At the DFT-HSE06 level, a ruthenium interstitial in molybdenite (MoS₂) (P6₃/mmc, No. 194) (remark: a lower state may be missing; less sure for a partly filled d or f shell; a charge may not be stable; this method missed its lab check) shows a (-1/-2) defect level below the bottom of the conduction band of 0.08 eV.

At the DD-PBE0 level, interstitial O in amorphous In-Zn oxide (In:Zn = 2:1) (at a site where it rests at charge 0 as a peroxide ion, with O bonded to In at 2.26 Å, In at 2.31 Å, In at 2.34 Å, and O bonded to In at 2.22 Å, In at 2.33 Å, Zn at 2.47 Å) (remark: a learned potential made the glass; not checked against measurements, and a related check on crystals missed; a single hole may be bound too weakly; one site in one model; includes a lasting rearrangement of the glass) shows a (0/-1) defect level below the bottom of the conduction band of 0.59 eV.